Computed values

PBEsol ΔSCF on r2SCAN+rVV10 geometries gives a surface C atom (bonded to 3 H, and to O of the adsorbate; 1.4 Å above the adsorbate-free surface's top heavy atom) beside reacted O3 (turned into CH3O3 (with CH3 from the slab, on Si)) on (101) surface of α-cristobalite SiO2 with Si-CH3 groups at a coverage of 4.9 nm⁻² (adsorbed at a surface density of 0.61 × 10¹⁴ per cm²) (remark: its lab check passed, but had no case like this; other products may be lower) a C 1s core-level binding energy (CLBE, from the surface's pre-adsorption vacuum level, aligned to one measured peak) of 291.61 eV. ωB97X-D3(BJ) predicts that the reactant adduct in the vapor-phase ligand-exchange step MoOF4 + AlCl3 → MoOClF3 + AlCl2F (2S+1 = 1) has a S − S(separated reactants) at 298 K and 1 bar of -152.5 J/(mol K) and an overall charge on the first reactant's atoms by Hirshfeld (stockholder) partitioning of 0.28 e. r²SCAN predicts that an Mo atom inserted into amorphous Si2N2O (for q = 0, averaged over cells with only the lowest-energy site of each counted) (remark: not checked against measurements; a learned potential made the glass; the guest binds to a flaw of the glass in some cells; the glass settled further in some cells) has a formation energy with μ_Mo = E(bulk Mo) of 2.63 eV and a solution energy (atomic Mo reference) of -2.99 eV. PBEsol on HSE06 geometries predicts that N on O's site in beta-Ga2O3 (C2/m) (charge +2, spin 1/2, on the O site with 3 Ga at a mean 1.91 Å, about C1 symmetry, nucleus: Ga with 4 O at 1.79 to 1.96 Å, 2.8 Å from the atom with the most spin) has a ⁶⁹Ga nuclear quadrupole coupling eQV_zz/h of 43.3 MHz and a N↑ − N↓ in the atom's Voronoi cell of 0.001 electrons.